Computed values

Task: estimate the r²SCAN result for an In atom (bonded to 6 O; 2.65 Å from the defect) at interstitial H (charge -1; as a hydroxyl; nearest metals In at 2.5 Å, In at 2.5 Å, In at 2.7 Å, Zn at 2.8 Å and Zn at 2.8 Å) in amorphous InGaZnO₄ cooled from the melt at 3 K/ps (remark: such values missed their lab check, which had only other elements; a learned potential made the glass; it may ionize in a larger cell; metals trap two of the electrons, and in HSE06 such forms are almost never as stable as charge +1; includes a lasting rearrangement of the glass; the sign means little, as η is near 1).
Answer: quadrupole coupling C_Q of ¹¹⁵In -97 MHz and field-gradient asymmetry η 0.97